Computed values

According to r2SCAN on HSE06 geometries, the Mg(Si)-N(C) complex in 4H-SiC in #186 (4H polytype, charge 0, spin 1/2, on the hexagonal site of C and the quasi-cubic site of Si, about C1 symmetry, nucleus: C with 4 Si at 1.88 to 1.90 Å, 2.88 Å from the atom with the most spin, the higher in isotropic coupling's size of 2 such) (remark: in a test radical the isotropic part was over 25% off the all-electron value) has an isotropic ¹³C hyperfine coupling a of 16.0 MHz and an axial ¹³C hyperfine coupling b (A∥ = a + 2b) of 7.03 MHz.
At the DD-PBE0 on HSE06 geometries level, the Al(C)-Be(C) complex in diamond (C) (charge 0, spin 1/2, about Cs symmetry, nucleus: C with 3 C at 1.50 to 1.51 Å and 1 Al at 1.97 Å, with the most spin) shows an isotropic ¹³C hyperfine coupling a of 72.4 MHz, an axial ¹³C hyperfine coupling b (A∥ = a + 2b) of 40.4 MHz and a net spin on the atom (in its Voronoi cell) of 0.342 electrons.